First-principles data

Zr-Ni compound Zr$_{5}$Ni (P4/mmm) by DFT-r2SCAN -> compression modulus 103 GPa